Compound, Symmetry, Functional, Result
monoclinic Pb2LiNa3O6, C2/m, r²SCAN, "single-axis rms displacement u_rms (Na, 0 K) 0.063 angstrom; single-axis rms displacement u_rms (Li, 0 K) 0.104 angstrom; single-axis rms displacement u_rms (Pb, 0 K) 0.029 angstrom; single-axis rms displacement u_rms (O, 0 K) 0.059 angstrom"
orthorhombic InAgSbSe4, Imma, r²SCAN+rVV10, "single-axis rms displacement u_rms (Ag, 0 K) 0.051 angstrom; single-axis rms displacement u_rms (In, 0 K) 0.046 angstrom; single-axis rms displacement u_rms (Sb, 0 K) 0.043 angstrom; single-axis rms displacement u_rms (Se, 0 K) 0.047 angstrom"
tetragonal AlSr3HO4, I4/mcm, r²SCAN, "single-axis rms displacement u_rms (Sr, 0 K) 0.040 angstrom; single-axis rms displacement u_rms (Al, 0 K) 0.043 angstrom; single-axis rms displacement u_rms (O, 0 K) 0.063 angstrom; single-axis rms displacement u_rms (H, 0 K) 0.143 angstrom"
GaAs, -, r²SCAN, "single-axis rms displacement u_rms (Ga, 0 K) 0.043 angstrom; single-axis rms displacement u_rms (As, 0 K) 0.040 angstrom"
cubic Ga4SbAs3, P-43m, r²SCAN+rVV10, "single-axis rms displacement u_rms (Ga, 0 K) 0.044 angstrom; single-axis rms displacement u_rms (Sb, 0 K) 0.037 angstrom; single-axis rms displacement u_rms (As, 0 K) 0.041 angstrom"
cubic BAs, F-43m, r²SCAN, "single-axis rms displacement u_rms (B, 0 K) 0.053 angstrom; single-axis rms displacement u_rms (As, 0 K) 0.033 angstrom"
cubic BiCoZr, F-43m, r²SCAN, "single-axis rms displacement u_rms (Zr, 0 K) 0.035 angstrom; single-axis rms displacement u_rms (Co, 0 K) 0.039 angstrom; single-axis rms displacement u_rms (Bi, 0 K) 0.029 angstrom"
Sr6ScCr(BO3)6, R-3, r²SCAN+U, "single-axis rms displacement u_rms (Sr, 0 K) 0.040 angstrom; single-axis rms displacement u_rms (Sc, 0 K) 0.041 angstrom; single-axis rms displacement u_rms (Cr, 0 K) 0.036 angstrom; single-axis rms displacement u_rms (B, 0 K) 0.052 angstrom; single-axis rms displacement u_rms (O, 0 K) 0.057 angstrom"
monoclinic InTeBr, P21/c, r²SCAN+rVV10, "single-axis rms displacement u_rms (In, 0 K) 0.046 angstrom; single-axis rms displacement u_rms (Te, 0 K) 0.044 angstrom; single-axis rms displacement u_rms (Br, 0 K) 0.060 angstrom"
trigonal Co3Fe2Ge, P-3m1, r²SCAN, "single-axis rms displacement u_rms (Fe, 0 K) 0.038 angstrom; single-axis rms displacement u_rms (Co, 0 K) 0.038 angstrom; single-axis rms displacement u_rms (Ge, 0 K) 0.037 angstrom"
monoclinic NaP4N7, C2/c, r²SCAN, "single-axis rms displacement u_rms (Na, 0 K) 0.067 angstrom; single-axis rms displacement u_rms (P, 0 K) 0.037 angstrom; single-axis rms displacement u_rms (N, 0 K) 0.052 angstrom"
rhombohedral TaSe2, R-3m, r²SCAN+rVV10, "single-axis rms displacement u_rms (Ta, 0 K) 0.032 angstrom; single-axis rms displacement u_rms (Se, 0 K) 0.038 angstrom"